Calculated properties

| formula | symmetry | system | theory | remark | mean electronic relative permittivity | long-wavelength refractive index (mean over directions) |
|---|---|---|---|---|---|---|
| AgGaGeSe4 | I-4, no. 82 | +2.4% axial strain along [100] at fixed cross-section | DFT-PBEsol | doubtful | 9.498 | 3.082 |
| Ca4BiTe2Cl | I4/mmm | - | DFT-PBEsol | doubtful | 7.552 | 2.748 |